First-principles data

Task: estimate the HSE06 on r2SCAN geometries result for Si-substituted cubic BN (F-43m) ([Si] = 2.7×10²¹ cm⁻³, 3.12% of N sites) (periodic array of neutral dopants, at the undoped r2SCAN lattice, site symmetry 3m, no spin-orbit coupling) (remark: not checked against measurements; another form is close in energy, and other methods may prefer it).
Answer: calculated mean energy of the second-lowest minority-spin Si p level in the gap (above the valence band edge) 3.64 eV, calculated bottom of the second-lowest minority-spin Si p level in the gap (above the valence band edge) 3.49 eV, calculated top of the second-lowest minority-spin Si p level in the gap (above the valence band edge) 3.91 eV, filling of the second-lowest minority-spin Si p level in the gap 0.0 % and share on Si of the second-lowest minority-spin Si p level in the gap 28 %